| Compound | Space group | Case | Functional | Remark | Result |
|---|---|---|---|---|---|
| rock-salt lead monoselenide | #225 | Ta replacing Pb, site fraction 1/16 | PBEsol | doubtful: the moment doesn't fit the electron count, so bands are partly filled on this k-mesh | net spin magnetic moment per cell 1.999 Bohr magnetons; largest atomic spin magnetic moment 0.717 Bohr magnetons |
| AgGaTe2 | I-42d | Rh substituting for Ag, 1 in 8 | revPBE0 | doubtful | net spin magnetic moment per cell 1.999 Bohr magnetons; largest atomic spin magnetic moment 1.193 Bohr magnetons |
| tetragonal actinium oxychloride | #129 | neutral Ac vacancy, 24-atom simulation cell | r²SCAN-L | - | net spin magnetic moment per cell 3 Bohr magnetons; largest atomic spin magnetic moment 0.500 Bohr magnetons |
| γ-gallium monoselenide | - | Ru replacing Ga (site 2 of 2), site fraction 1/14 | LDA | - | net spin magnetic moment per cell 1 Bohr magnetons; largest atomic spin magnetic moment 0.501 Bohr magnetons |
| orthorhombic ordered Sc0.75In0.25N | #65 | neutral Sc vacancy (site 2 of 3), 32-atom simulation cell | r²SCAN+D3(BJ) | doubtful: the moment doesn't fit the electron count, so bands are partly filled on this k-mesh | net spin magnetic moment per cell 2.699 Bohr magnetons; largest atomic spin magnetic moment 0.355 Bohr magnetons |
| AgGaS2 | Pna21 | Sb substituting for S (site 2 of 2), 1 in 16 | optB88-vdW | - | net spin magnetic moment per cell 0.998 Bohr magnetons; largest atomic spin magnetic moment 0.220 Bohr magnetons |
| 3R-silver aluminium oxide | - | Ru replacing Ag, site fraction 1/7 | r2SCAN | - | net spin magnetic moment per cell 3 Bohr magnetons |
| tetragonal hafnium(IV) silicate | #141 | Na replacing Hf, site fraction 1/6 | mBJ | - | net spin magnetic moment per cell 3 Bohr magnetons; largest atomic spin magnetic moment 0.483 Bohr magnetons |
| orthorhombic disilicon dinitride oxide | #36 | Na replacing Si, site fraction 1/12 | MS-B86bl | - | net spin magnetic moment per cell 3 Bohr magnetons; largest atomic spin magnetic moment 0.549 Bohr magnetons |
| pyrite-type magnesium dioxide | - | Re replacing Mg, site fraction 1/8 | HSE06 | - | net spin magnetic moment per cell 1 Bohr magnetons; largest atomic spin magnetic moment 0.572 Bohr magnetons |
| wurtzite CdSe | P63mc | Cu substituting for Cd, 1 in 18 | PBEsol | doubtful | net spin magnetic moment per cell 0.246 Bohr magnetons; largest atomic spin magnetic moment 0.073 Bohr magnetons |
| monoclinic titanium trisulphide | #11 | Ge replacing S (site 2 of 3), site fraction 1/24 | vdW-DF2 | - | net spin magnetic moment per cell 0.005 Bohr magnetons; largest atomic spin magnetic moment 0.001 Bohr magnetons |